First-principles data

Q: What does DFT-LDA give for the (110) surface of Mn2ZnAl (P4/mmm) (3.8 Å film)?
A: The DOS near E_F (about ±0.2 eV) is 0.994 states/eV per atom, the spin polarization near E_F is -56.68 % and the highest spin moment of any atom is 3.614 μ_B.

Q: What does GGA-PBE give for a neutral vacancy on the O sublattice (next to 1 Ti and 1 Zr) in Ba3ZrTi2O9 (Cmm2, no. 35) (30-atom cell) (remark: doubtful: the moment doesn't fit the electron count, so bands are partly filled on this k-mesh)?
A: The calculated maximum gap around the Fermi energy is 2.158 eV and the calculated occupied-unoccupied gap is 0.000 eV.

Q: What does r²SCAN give for a C dopant on a N site (next to 3 Mo and 3 Nb) in NbMoN2 (P-6m2, no. 187) (6.25% C)?
A: The DOS near E_F (about ±0.4 eV) is 0.362 states/eV per atom.

Q: What does GGA-PBE give for a (100) slab of Bi2Pd (I4/mmm, no. 139) (8.4 Å film)?
A: The ⟨d_NN⟩ is 2.891 Å, the vertical distance between the film's topmost and bottommost nuclei is 6.726 Å and the minimum nearest-neighbour distance is 2.771 Å.